Calculations on an O atom (neighbours Ga at 1.98 Å (which has 5 O), Zn at 1.98 Å (4 O), Zn at 2.01 Å (4 O), In at 2.31 Å (5 O); 2.42 Å from the defect) at an O vacancy with one H 4.3 Å away (charge 0; as H on metal; the missing O was bonded to 3 Ga; the metals nearest to the vacant site are Ga at 1.7 Å, Zn at 2.0 Å, In at 2.1 Å, Ga at 3.1 Å and Zn at 3.4 Å) in amorphous oxide with a metal composition of In:Ga:Zn = 1:4:1 with LAK on r²SCAN geometries (remark: not checked against measurements; a learned potential made the glass; this form is never the stable one in HSE06) yield an isotropic ¹⁷O hyperfine coupling of -37.9 MHz, a principal ¹⁷O hyperfine value (smallest in size) of -29.6 MHz, a principal ¹⁷O hyperfine value (middle in size) of -29.6 MHz and a principal ¹⁷O hyperfine value (largest in size) of -54.5 MHz. With LAK on r²SCAN geometries, we obtain for an O atom (neighbours In at 2.08 Å (which has 4 O), In at 2.09 Å (5 O), In at 2.10 Å (6 O); 3.45 Å from the defect) at an O vacancy holding one H (charge 0; as H on metal; the missing O was bonded to 2 In and 2 Zn; nearest metals Zn at 2.0 Å, In at 2.1 Å, In at 2.1 Å, Zn at 3.2 Å and Zn at 3.5 Å) in amorphous In-Ga-Zn oxide (In:Ga:Zn = 5:1:3) (remark: not checked against measurements; a learned potential made the glass; it may ionize in a larger cell; this form is never the stable one in HSE06) an isotropic ¹⁷O hyperfine coupling of -49.7 MHz, a principal ¹⁷O hyperfine value (smallest in size) of -41.0 MHz, a principal ¹⁷O hyperfine value (middle in size) of -41.2 MHz and a principal ¹⁷O hyperfine value (largest in size) of -66.8 MHz. With LAK on r²SCAN geometries, we obtain for an O atom (neighbours Ga at 1.93 Å (which has 4 O), In at 2.10 Å (4 O), In at 2.26 Å (5 O), In at 2.29 Å (4 O); 5.27 Å from the defect) at an O vacancy holding one H (charge 0; as H on metal; the missing O was bonded to 2 In and 1 Ga; nearest metals Ga at 2.1 Å, In at 2.4 Å, In at 2.8 Å, In at 3.2 Å and In at 3.5 Å) in amorphous In-Ga-Zn oxide (In:Ga:Zn = 10:1:1) (remark: not checked against measurements; a learned potential made the glass; it may ionize in a larger cell; this form is never the stable one in HSE06) an isotropic ¹⁷O hyperfine coupling of -96.0 MHz, a principal ¹⁷O hyperfine value (smallest in size) of -87.0 MHz, a principal ¹⁷O hyperfine value (middle in size) of -87.0 MHz and a principal ¹⁷O hyperfine value (largest in size) of -116 MHz. With LAK on r²SCAN geometries, we obtain for an O atom (neighbours Ga at 1.87 Å (which has 5 O), Ga at 1.87 Å (3 O), Ga at 1.88 Å (4 O); 2.77 Å from the defect) at an O vacancy holding one H (charge 0; as H on metal; the missing O was bonded to 2 In and 2 Ga; nearest metals Ga at 1.8 Å, In at 2.0 Å, In at 2.3 Å, Ga at 2.5 Å and Ga at 3.7 Å) in amorphous ternary oxide containing indium and gallium in a mole ratio of 1 to 2 (remark: not checked against measurements; a learned potential made the glass; it may ionize in a larger cell; this form is never the stable one in HSE06) an isotropic ¹⁷O hyperfine coupling of -88.0 MHz, a principal ¹⁷O hyperfine value (smallest in size) of -79.0 MHz, a principal ¹⁷O hyperfine value (middle in size) of -79.0 MHz and a principal ¹⁷O hyperfine value (largest in size) of -107 MHz. With LAK on r²SCAN geometries, we obtain for an O atom (neighbours Ga at 1.86 Å (which has 3 O), Zn at 2.01 Å (4 O), Zn at 2.04 Å (4 O), Zn at 2.06 Å (4 O); H at 2.14 Å; 2.14 Å from the defect) at an O vacancy with one H 3.4 Å away (charge 0; as H on metal; the missing O was bonded to 2 Ga and 1 Zn; the metals nearest to the vacant site are Ga at 1.3 Å, Ga at 2.0 Å, Zn at 2.6 Å, Zn at 3.1 Å and Zn at 3.4 Å) in amorphous oxide with a metal composition of In:Ga:Zn = 1:1:2 (remark: not checked against measurements; a learned potential made the glass; this form is never the stable one in HSE06) an isotropic ¹⁷O hyperfine coupling of -47.6 MHz, a principal ¹⁷O hyperfine value (smallest in size) of -34.6 MHz, a principal ¹⁷O hyperfine value (middle in size) of -35.1 MHz and a principal ¹⁷O hyperfine value (largest in size) of -73.0 MHz. Calculations on an O atom (neighbours Ga at 1.82 Å (which has 4 O), Ga at 1.85 Å (3 O), In at 2.35 Å (5 O); 3.48 Å from the defect) at an O vacancy with one H 3.1 Å away (charge 0; as a hydroxyl; the missing O was bonded to 1 In and 2 Ga; the metals nearest to the vacant site are Ga at 1.5 Å, Ga at 1.5 Å, Ga at 3.0 Å, In at 3.0 Å and In at 3.4 Å) in amorphous In-Ga oxide (In:Ga = 1:5) with HSE06 on r²SCAN geometries (remark: not checked against measurements; a learned potential made the glass; this form is never the stable one in HSE06) yield an isotropic ¹⁷O hyperfine coupling of -54.1 MHz, a principal ¹⁷O hyperfine value (smallest in size) of -42.0 MHz, a principal ¹⁷O hyperfine value (middle in size) of -42.9 MHz and a principal ¹⁷O hyperfine value (largest in size) of -77.5 MHz. With r²SCAN, we obtain for an O atom (neighbours Ga at 1.85 Å (which has 4 O), Ga at 1.88 Å (3 O), Ga at 1.90 Å (5 O); 5.4 Å from the defect) at an O vacancy holding one H (charge 0; as H on metal; the missing O was bonded to 3 Ga; nearest metals Ga at 2.0 Å, Ga at 2.1 Å, Ga at 2.1 Å, Ga at 3.0 Å and Ga at 3.2 Å) in Ga2O3 in the amorphous state (remark: not checked against measurements; a learned potential made the glass; this form is never the stable one in HSE06) an isotropic ¹⁷O hyperfine coupling of -44.5 MHz, a principal ¹⁷O hyperfine value (smallest in size) of -34.1 MHz, a principal ¹⁷O hyperfine value (middle in size) of -34.3 MHz and a principal ¹⁷O hyperfine value (largest in size) of -65.0 MHz. With LAK on r²SCAN geometries, we obtain for an O atom (neighbours Ga at 1.89 Å (which has 4 O), In at 2.23 Å (4 O), In at 2.26 Å (5 O), In at 2.46 Å (5 O); 3.45 Å from the defect) at an O vacancy holding one H (charge 0; as H on metal; the missing O was bonded to 2 In and 1 Ga; nearest metals Ga at 2.0 Å, In at 2.1 Å, In at 2.2 Å, In at 3.2 Å and Zn at 3.3 Å) in amorphous oxide with a metal composition of In:Ga:Zn = 1:2:1 (remark: not checked against measurements; a learned potential made the glass; it may ionize in a larger cell; this form is never the stable one in HSE06) an isotropic ¹⁷O hyperfine coupling of -177 MHz, a principal ¹⁷O hyperfine value (smallest in size) of -162 MHz, a principal ¹⁷O hyperfine value (middle in size) of -163 MHz and a principal ¹⁷O hyperfine value (largest in size) of -208 MHz. Calculations on an O atom (neighbours Ga at 1.83 Å (which has 3 O), Zn at 1.90 Å (3 O), Zn at 1.92 Å (4 O); 2.26 Å from the defect) at an O vacancy holding one H (charge 0; as H on metal; the missing O was bonded to 2 Ga and 1 Zn; nearest metals Ga at 1.7 Å, Ga at 1.9 Å, Zn at 2.0 Å, Zn at 3.1 Å and Ga at 3.3 Å) in amorphous ternary oxide containing gallium and zinc in a mole ratio of 2 to 1 with HSE06 on r²SCAN geometries (remark: not checked against measurements; a learned potential made the glass; it may ionize in a larger cell; this form is never the stable one in HSE06) yield an isotropic ¹⁷O hyperfine coupling of -29.7 MHz, a principal ¹⁷O hyperfine value (smallest in size) of -20.6 MHz, a principal ¹⁷O hyperfine value (middle in size) of -21.1 MHz and a principal ¹⁷O hyperfine value (largest in size) of -47.3 MHz.